Calculated properties

With r²SCAN, we obtain for KCd2AlO4 (I-42m) a cell volume per atom of 14 Å³ per atom.
With r²SCAN, we obtain for K31Ga11Te12 (P3) a cell volume per atom of 42 Å³ per atom.
With r2SCAN+rVV10, we obtain for Ta7W (Pm-3) a cell volume per atom of 18 Å³ per atom.
Calculations on CsIr8Zn2Al4As2 (P4/mmm) with r²SCAN yield a cell volume per atom of 17 Å³ per atom.